First-principles data

- β-Si3N4(0001) with 6.0 OH and 6.0 NH per nm², reaction O-H* + HfCp(NMe2)3 → O-Hf(C5H5)(NMe2)2* + HNMe2 (HfCp(NMe2)3 = (cyclopentadienyl)tris(dimethylamido)hafnium), 1.50 nm² cell: r2SCAN+rVV10 (remark: not checked against measurements; the gaseous product is hardly bound there; the slab has a lower form) reaction energy (from the separated reactants to the adsorbed products) -1.51 eV